| formula | case | theory | remark | Δ_rH(298 K) [kJ mol⁻¹] |
|---|---|---|---|---|
| gas-phase oxidative addition Ru(acac)2(CO) + SiH2Cl2 → RuH(SiHCl2)(acac)2(CO) | acac: acetylacetonate | PBE0-D3(BJ)//ωB97X-D3(BJ) | the same calculation in ωB97M-V missed its lab check on transition metals' reaction enthalpies; the bond is only partly broken in the product | -88.6 |
| gas-phase reaction CH3C(CH3)NCHCH2 → CH3C(CH3)N + CH2CH | - | ωB97M(2)//PBE0-D3(BJ) | not checked against measurements | 371.6 |